Computed values

Crystal, System, Method, Remark, Result
bare TiN(100), "reaction [C2H2N3]* + Mo(CO)6 → [C2H2N3]Mo(CO)5* + CO at a full inhibitor layer of 1,2,4-triazole (bound by triazole → C2H2N3* + ½ H2; 5.6 per nm²), 1.78 nm² cell, gas at 10 Pa", transition-state theory on optB88-vdW//r2SCAN+rVV10, "not checked against measurements; from a constrained structure, not a true saddle; with estimated vibrations", Arrhenius activation energy of the reaction from the adsorbed state (250 °C) 1.10 eV; log10 of the rate constant of the reaction from the adsorbed state in s⁻¹ (250 °C) 0.0; log10 of the reverse rate constant in s⁻¹ (250 °C) 4.8; log10 of the reaction probability per collision (250 °C) -10.3
non-crystalline HfO2 with 6.7 surface OH groups per square nanometer, "HfCl4 adsorbed on a full inhibitor layer of butyl(dimethylamino)dimethylsilane (bound by SiMe2(nBu)(NMe2) + H* → SiC6H15* + C2H7N; 2.5 per nm²), less one molecule per cell,, 1.19 nm² cell", optB88-vdW//r2SCAN+rVV10, not checked against measurements; includes a rearrangement of the surface; one patch of a glass that a learned potential made, molecular adsorption energy (negative if bound) -1.65 eV